Calculated properties

Within ωB97X-D3(BJ), the gas-phase metathesis reaction Co(C5H7O2)2 + SiH2Cl2 ⟶ Co(C5H7O2)Cl + SiH2ClOC(CH3)(CHC(CH3)(O)) (acac: acetylacetonate) is found to have a length of the newly formed Co–Cl bond in the first product of 2.14 Å, a MBO(Co–Cl) for the new bond in the first product of 1.01, a Hirshfeld stockholder charge on the first product's cobalt atom of 0.42 e, a r_Si–O (new bond in product 2) of 1.72 Å, a Mayer bond order of the new Si-O bond in the second product of 1.38 and a net charge on Si in the second product from Hirshfeld population analysis of 0.35 e.
Within HSE06 on r2SCAN geometries, an O atom (bonded to 2 Ga and 1 Zn; to 2 Ga and 2 Zn without the defect; 3.78 Å from the defect) at an O vacancy (charge +2; the missing O was bonded to 2 Ga and 1 Zn; nearest metals Ga at 1.6 Å, Ga at 2.0 Å, Zn at 2.0 Å, Zn at 3.0 Å and Zn at 3.4 Å) in Ga-Zn-O in the amorphous phase (Ga:Zn at. ratio 1:1) (remark: such values missed their lab check; a learned potential made the glass; includes a lasting rearrangement of the glass) is found to have an oxygen-17 quadrupolar coupling C_Q of 4.89 MHz.
The vacancy-hafnium pair (Vac_O–Hf_Si) in α-quartz SiO2 (charge +2, atom: Hf with 6 O at 1.88 to 2.59 Å, part of the defect) was studied in r2SCAN ΔSCF (remark: such values missed their lab check, which had only other elements; an unsure alignment; the frozen core may make Hf's shifts 10 to 20% too large), where its Hf 4f core-level shift with respect to Hf_Si in the 0 charge state equals 2.05 eV and its initial-state Hf 4f binding-energy shift with respect to the Hf_Si defect with charge 0 equals 2.16 eV.
A lanthanum vacancy defect in rhombohedral LaAlO3 (total spin moment of 1 μB in the -2 charge state and 0 μB in the -3 charge state) was studied in DD-r2SCAN, where its ΔQ (-2/-3) equals 4.05 amu^½ Å and its maximum atomic displacement between charge states -2 and -3 equals 0.22 Å.